First-principles data

compound  symmetry  system  method  remark  solution energy of K under W-rich conditions, relative to bulk K [eV]  solution energy of K under Si-rich conditions, relative to bulk K [eV]
WSi2  I4/mmm  K on W's site, rich limits set by the pure elements or spontaneous vacancies, ignoring other compounds  PBEsol on r2SCAN geometries  not checked against measurements; may not be converged with the cell's size  7.70  6.36